Simulation summary

formula & system & theory & remark & net atoms-in-molecules (Bader) charge on the adsorbate [e] & adsorption-induced vacuum level shift [eV] \\
\hline
SiMe3(NEt2) adsorbed on bare Cu2O(111) & 0.81 intact molecules per nm² & r2SCAN+rVV10 & the surface is metastable, as it has a lower form & 0.11 & -1.28 \\